Computed values

compound & space group & case & theory & remark & result \\
\hline
SiHCl3 adsorbed on bare InP(110) & - & coverage 0.68 per nm², reacted: split into SiHCl2 (on P) and Cl (on In), 1 Si-Cl bond opened & r2SCAN+rVV10 & this method missed its lab check; other products may be lower & E$_{ads}$ for reactive adsorption from the gas phase (negative if exothermic) -1.43 eV \\
individual Pt atom on the (0001) surface of Zr & - & - & RPBE & the same calculation in r2SCAN+rVV10 missed its lab check on barriers; the program warned about an electronic state; the slab's magnetism may be an artefact & E$_a$ for hopping along the fast-diffusion direction 0.285 eV \\
clean β-Ga$_2$O$_3$(010) slab & - & ordered monolayer of the sulfonic acid C10H5F17O3S (R-SO3H → RSO3* + H*, R = 1H,1H,2H,2H-perfluorodecyl, H* on a surface anion), 1.46 molecules per square nanometre, with 1 in the computational cell & rev-vdW-DF2 & not checked against measurements; the uncoated surface has a lower, rebuilt form & energy of reaction per attached molecule starting from the unfunctionalised substrate and the gas (negative if downhill) -3.99 eV; area-normalized reaction energy with respect to the uncoated substrate and the vapor (negative values favorable) -5.8 eV/nm² \\
AlN(10$\bar{1}$0) surface with each top-layer Al capped by one NH$_2$ and each top-layer N by one H & - & band of the symmetric N-H stretch of NH2 bonded to Hf (2 modes per cell) at the reacting site before the step N-H* + N-Hf(NH2)3* → (N)2Hf(NH2)2* + NH3 (earlier: HfCl4 binds at N-H and loses Cl as HCl, then NH3 replaces the grafted group's Cl with NH2, releasing HCl (three times)), 0.9 nm² per periodic cell & r2SCAN+rVV10 & not checked against measurements & infrared band strength per cell for out-of-plane polarisation 3.6 km/mol \\
low-density a-SiO$_2$ with one extra Rh atom & - & charge state q = 0, arithmetic mean over cells & r2SCAN meta-GGA & the glass is a bond-switching model & Bader atomic charge of Rh at the migration starting point -0.01 e; total magnetization at the starting point of the migration path 1 Bohr magnetons; distance between Rh and the closest neighboring atom in the initial configuration for migration 1.95 angstrom; strain energy of the glass in the initial state of migration 5.00 eV \\
Al3 cluster adsorbed on clean RuAl(110) & - & minimum-energy surface-parallel geometry & DFT (PBEsol) & - & shortest intracluster Al–Al distance 3.05 angstrom; shortest adsorbate–Ru(surface) distance 2.37 angstrom; overall charge state of the cluster from Bader charge analysis 3.00 e; m$_s$ of the cluster (Hirshfeld, net) 0.0 Bohr magnetons; adhesion energy relative to the free cluster frozen in its supported geometry (positive = bound) 10.61 eV \\
tetragonal HfO$_2$:Al,W (P42/nmc, 6.25% Al and 3.12% W relative to all cations) & - & cell and ions relaxed to zero stress, single Hf$_{29}$Al$_2$WO$_{64}$ SQS cell & DFT (PBEsol) & not checked against measurements; the tetragonal cell is distorted, and is tetragonal only on average & tr(ε$_∞$)/3 5.07 \\
Sb6 cluster adsorbed on monolayer MoSe$_2$ & - & no reaction with the surface & rev-vdW-DF2 & the same calculation in r2SCAN+rVV10 missed its lab check; the flat form isn't level & energy change on going from the flat-lying to the heaped or upright form -1.61 eV \\
α-quartz SiO2 & P3221 & C on O's site next to interstitial K, charge 0, spin 1/2, about C1 symmetry, nucleus: Si with 3 O at 1.61 to 1.65 Å and 1 C at 1.84 Å, part of the defect, 1.84 Å from the atom with the most spin & PBEsol on HSE06 geometries & the isotropic part lacks core polarization & ²⁹Si Fermi contact term 39.0 MHz; anisotropic ²⁹Si hyperfine constant b (A∥ = a + 2b) -1.59 MHz \\
clean Mo(110) & - & band of the symmetric Mo-C stretch of CH3 bonded to three Mo (one mode per cell) at the reacting site before the step Me* + H* → CH4 (earlier: CH4 dissociates at a bond to H), 1.1 nm² per periodic cell & r2SCAN+rVV10 & such values missed their lab check in r2SCAN+rVV10 & ν̃_harm 402 cm^-1 \\
regular aluminum–oxygen bond near the interface of Al$_2$O$_3$ on germanium(001) & - & 0.9 Å into the amorphous Al2O3 from interface 1, the upper (001) face of Ge against Al2O3, total charge 0, reaction: Al-O + HF → Al-F + H-O & r2SCAN+rVV10 & one path at one site in one model; the end is hardly a minimum; not checked against measurements & final-state energy relative to the isolated neutral site and gas-phase HF 0.34 eV \\
reaction N$_2$H$_4$* → 2 NH$_2$* on Ir(111) precovered with 1.9 (EtCp) per nm² & - & slab cell with a surface area of 1.61 nm² & rev-vdW-DF2 & - & breaking N–N bond length in the transition state 1.81 angstrom; imaginary frequency of the transition state (magnitude, rigid slab) 384 cm^-1; total net Bader charge of the adsorbed species in the TS geometry 0.02 e; ZPE difference between transition state and initial state -0.08 eV \\
nitrided SiO2 on the polar faces of 4H-SiC & - & C atom (bonded to 3 Si at 1.83 to 1.85 Å and 1 Al at 1.91 Å; bonded to the added Al; 4.0 Å into the 4H-SiC from the interface at the Si face (0001) of 4H-SiC) at Al on Si's site with added H (charge 0; 1.5 Å into the 4H-SiC from the interface at the Si face (0001) of 4H-SiC) in a stack & PBEsol ΔSCF on HSE06 geometries & atoms' shifts narrowly missed their lab check; one small model of the interface & change in the same atom's C 1s binding energy on introducing the defect -0.48 eV; C 1s core-level shift in the initial-state approximation, with respect to the same atom in the absence of the defect -0.49 eV; final-state contribution to the C 1s core-level shift relative to the same atom without the defect 0.01 eV \\
scission of the Si-N bond of Si(NH$_2$)$_2$F-NHSiH$_3$ (a Si3N4 model cluster) by HF$_2$⁻ in aqueous solution & - & extra explicit waters: 6, etchant: 1 M, mechanism: associative, path: alternative to the lowest found & ωB97M-V/SMD//B3LYP-D4 & this method missed its lab check; ωB97M-V's Si-N barriers are far below those from measured etch rates & ΔG‡(25 °C, largest rise from reactants or any earlier minimum) 68.2 kJ mol⁻¹ \\
(0001)-oriented β-Si$_3$N$_4$ with 6.0 NH$_2$ and 6.0 NH surface species per nm² & - & band of the wag of CH2 bonded to two C (mixed with the bend of CH bonded to two C and Ru; C-C stretch of CH bonded to two C and Ru; one mode per cell) at the reacting site after the step N-H* + Ru(EtCp)(dmpd) → N-Ru(EtCp)* + Hdmpd (dmpd = 2,4-dimethylpentadienyl), 1.5 nm² per periodic cell & DFT (PBEsol) & not checked against measurements; the product may have lower forms; rough, from few k-points & sum of the two in-plane components of the infrared intensity per cell 5.7 km/mol \\
amorphous ternary oxide containing indium and gallium in a mole ratio of 3 to 1 & - & In atom (bonded to 6 O at 2.08 to 2.34 Å), defect-free, melt-quenched sample 8 & r2SCAN meta-GGA & such values missed their lab check, which had only other elements; a learned potential made the glass & C_Q (e²qQ/h) of ¹¹⁵In 161 MHz; η (EFG) 0.54 \\